Simulation summary

| Crystal | Symmetry | System | Method | Result |
|---|---|---|---|---|
| AlGa2As3 (100) | Imm2 | 10.0 Å film | LDA | ionization potential (IP) 5.27 eV |
| ZnWO4 | P2/c | - | PBE | calculated Eg 2.85 eV |